[HSE06+D3] HP1-SiS2 (P2_1/c), -3.6% [001] uniaxial strain: theoretical Eg = 4.38 eV
[DD-PBE0] GeH3BCl5NSi (P2_1/m), 1 GPa: theoretical Eg = 7.78 eV
[hybrid DFT (HSE06)] BaRuCoO6 (P-31m): theoretical Eg = 0.00 eV
[hybrid DFT (HSE06)] Hf2CoCu3Al2 (P3m1): theoretical Eg = 0.00 eV
[evGW0@r2SCAN] BaBiSe2F (P4/nmm), +0.5% uniaxial strain along [110]: theoretical Eg = 0.76 eV
[r2SCAN0] YTaIr2Sb2 (Pmn2_1): theoretical Eg = 2.35 eV
[hybrid DFT (HSE06)] CuGeSiP3 (Cc): theoretical Eg = 0.92 eV
[DFT (PBEsol)] SrGdF5 (P4/mmm): theoretical Eg = 3.78 eV